DFT results

| Crystal | Case | Theory | Remark | Zr-91 spin-dipolar hyperfine constant A_dip (A∥ = A_iso + 2A_dip) [MHz] |
|---|---|---|---|---|
| baddeleyite (ZrO2) | oxygen divacancy (VO–VO), charge +1, spin 1/2, on the O site with 4 Zr at a mean 2.21 Å and the O site with 3 Zr at a mean 2.09 Å, about C1 symmetry, nucleus: Zr with 7 O at 2.05 to 2.28 Å, 6.3 Å from the atom with the most spin | DD-PBE0 on HSE06 geometries | hardly checked against measurements for such a metal; the orbital term is left out, and may be large; the isotropic part lacks core polarization | -0.53 |